{"formula": "HfAuCd", "sg": "P-62m", "xc": "DFT-r2SCAN", "K0 [GPa]": 128}
{"formula": "Hf2Ta3C5", "sg": "I4/mmm", "xc": "DFT-r2SCAN", "computed energy band gap [eV]": 0.0}
{"formula": "Ni2GaOF5", "sg": "Pca21", "xc": "r²SCAN+U", "atomic volume [Å3/atom]": 11}
{"formula": "NbV4C4", "sg": "I4/m", "xc": "DFT-r2SCAN", "ΔEf [eV per atom]": -0.6}
{"formula": "Ir4SbTe7", "sg": "R3", "xc": "vdW-DF-cx", "computed energy band gap [eV]": 0.0}
{"formula": "LuSn2NbO6", "sg": "R3m", "xc": "DFT-r2SCAN", "computed smallest direct gap [eV]": 2.94}
{"formula": "Tm2Pd3PtSn2", "sg": "R3m", "xc": "DFT-PBE", "shear modulus [GPa]": 21.9}
{"formula": "Lu2ReB6", "sg": "Pmma", "xc": "DFT-r2SCAN", "calculated density [g cm⁻³]": 10.78, "E_compound − E_competing phases [meV/atom]": 42, "atomization energy per atom [eV per atom]": 6.63, "density of states at the Fermi energy [per eV per atom]": 0.21}